First-principles data

When Mo(PF)F2(ads) → Mo(PF)F(ads) + F(ads) on the Mo(110) surface is calculated with RPBE//rev-vdW-DF2 (remark: this method puts whole depositions too far uphill), the ΔE of reaction with adsorbates at infinite separation is -0.07 eV.